{"compound": "MgY2Ga2(100) surface", "space_group": "#127", "system": "7.3 Å film", "method": "vdW-DF3-opt2", "work function [eV]": 3.44}
{"compound": "Ca2Au2Zn(100) surface", "space_group": "#127", "system": "7.3 Å film", "method": "DFT-PBEsol", "work function [eV]": 2.82}
{"compound": "Hf2RhAu3(110) surface", "space_group": "#99", "system": "9.8 Å film", "method": "DFT-HSE06", "work function [eV]": 4.61}
{"compound": "In8Se", "system": "slab model of the (100) surface, about 11 Å thick, with Fe for the outermost In", "method": "DFT-HSE06", "remark": "doubtful", "work function [eV]": 4.24}
{"compound": "VIrCuGa(110) surface", "space_group": "#216", "system": "10.5 Å film", "method": "DFT-PBEsol", "work function [eV]": 4.81}
{"compound": "RuIr5Ga4(110) surface", "space_group": "#123", "system": "8.0 Å film", "method": "DFT-PBEsol", "work function [eV]": 5.01}
{"compound": "Ti4SiC2Sb(11-20) surface", "space_group": "#187", "system": "4.7 Å film", "method": "DFT-HSE06", "work function [eV]": 3.68}
{"compound": "ZrTiSn(100) surface", "space_group": "#129", "system": "9.9 Å film", "method": "HSE12", "work function [eV]": 3.98}
{"compound": "Ti3Cu2O(001) surface", "space_group": "#213", "system": "10.0 Å film", "method": "r2SCAN+rVV10", "work function [eV]": 3.91}
{"compound": "CoMnS3", "space_group": "P21/m", "system": "(100) surface, 11.3 Å film", "method": "DFT-r2SCAN", "remark": "doubtful", "work function [eV]": 5.59}
{"compound": "CaCu4Zn2(101) surface", "space_group": "#139", "system": "11.7 Å film", "method": "HSE12s", "work function [eV]": 4.27}
{"compound": "layered perovskite Sr2RuO4", "space_group": "I4/mmm", "system": "(001) surface, 19.0 Å film", "method": "DFT-HSE06", "work function [eV]": 2.97}
{"compound": "HfTiSi(101) surface", "space_group": "#129", "system": "9.9 Å film", "method": "DFT-PBEsol", "work function [eV]": 3.18}
{"compound": "ZrTiN(010) surface", "space_group": "#59", "system": "10.3 Å film", "method": "DFT-r2SCAN", "work function [eV]": 3.14}
{"compound": "CaRuSn(100) surface", "space_group": "#129", "system": "11.3 Å film", "method": "TASK", "work function [eV]": 3.14}
{"compound": "Ir2CoZn(100) surface", "space_group": "#119", "system": "5.5 Å film", "method": "DFT (LDA)", "work function [eV]": 5.21}
{"compound": "Ni2GaP", "space_group": "P21/c", "system": "(001) surface, 7.8 Å film", "method": "DFT (LDA)", "work function [eV]": 4.79}
{"compound": "Ag4Cu3Al(11-20) surface", "space_group": "#160", "system": "5.6 Å film", "method": "SG4", "work function [eV]": 4.13}
{"compound": "Sn3CuO4", "system": "two-dimensional crystal", "method": "DFT-HSE06", "remark": "doubtful", "work function [eV]": 4.82}
{"compound": "In2BiTe(110) surface", "space_group": "#63", "system": "9.1 Å film", "method": "DFT-PBEsol", "work function [eV]": 4.39}
{"compound": "CaNiSb2(100) surface", "space_group": "#129", "system": "10.8 Å film", "method": "DFT-PBEsol", "work function [eV]": 4.12}
{"compound": "Pt5Cu4(100) surface", "space_group": "#139", "system": "8.1 Å film", "method": "DFT-HSE06", "work function [eV]": 4.97}
{"compound": "Sc6NiZn5(010) surface", "space_group": "#65", "system": "6.9 Å film", "method": "r2SCAN+rVV10", "work function [eV]": 4.09}
{"compound": "Ir2CoPt", "space_group": "R3m", "system": "(11-20) surface, 8.1 Å film", "method": "DFT-HSE06", "remark": "doubtful", "work function [eV]": 4.75}
{"compound": "TiTa8(100) surface", "space_group": "#139", "system": "9.8 Å film", "method": "DFT-HSE06", "work function [eV]": 3.73}
{"compound": "ScGeSe(100) surface", "space_group": "#129", "system": "9.2 Å film", "method": "DFT-HSE06", "work function [eV]": 4.14}
{"compound": "Zr8N2O3(110) surface", "space_group": "#12", "system": "5.5 Å film", "method": "vdW-DF-cx", "work function [eV]": 2.67}
{"compound": "OsRuP4(110) surface", "space_group": "#10", "system": "12.6 Å film", "method": "r2SCAN+rVV10", "work function [eV]": 5.07}
{"compound": "Mo3Ru2Ni(11-20) surface", "space_group": "#187", "system": "5.4 Å film", "method": "DFT (LDA)", "work function [eV]": 4.24}
{"compound": "Mg5In2Sn2", "system": "slab model of the (001) surface, about 12 Å thick (on the ordered crystal's own axes), with Cd for the outermost In", "method": "DFT-HSE06", "work function [eV]": 3.69}
{"compound": "IrSb2(001) surface", "space_group": "#14", "system": "12.2 Å film", "method": "DFT-HSE06", "work function [eV]": 4.65}
{"compound": "MgPd2Ga(110) surface", "space_group": "#225", "system": "8.7 Å film", "method": "BLYP", "work function [eV]": 3.82}